Σ9 (221)[1-10] symmetric tilt grain boundary in rock-salt TiN by LAK + Landauer transport (remark: the same calculation in r2SCAN missed its lab check on pure metals' clean boundaries) → area-specific resistance 1.30 fΩ m², average probability of electron reflection 63.0 %, G/A (Landauer) 0.4825 ×10¹⁵ S/m²